Simulation summary

Calculations on C incorporated on the N sublattice in AlN (aluminum nitride) (orientationally averaged, 1×10²⁰ cm⁻³ defects in the +5 charge state, C displaced on relaxation into an interstitial–vacancy-like pair, without phonon–carrier scattering) with PBEsol (partly with r²SCAN force constants) + T-matrix and Boltzmann transport (remark: the same calculation in r2SCAN missed its lab check on dopants that give free carriers; the defect's scattering is probably a little low) yield a reduction of the lattice thermal conductivity at 300 K of 73 % and an added thermal resistivity at 300 K of 8.6 m K/kW.

With r²SCAN + T-matrix and Boltzmann transport, we obtain for Re incorporated on the Mg sublattice in MgO (magnesium oxide) (q = +2, S = 3/2, without phonon–carrier scattering, n_def = 1×10²⁰ cm⁻³) (remark: this method missed its lab check on dopants that give free carriers; the defect's scattering is probably a little low; leaves out scattering by the defect's spin or reorientation) a reduction of the lattice thermal conductivity at 300 K of 33 % and an added thermal resistivity at 300 K of 9.3 m K/kW.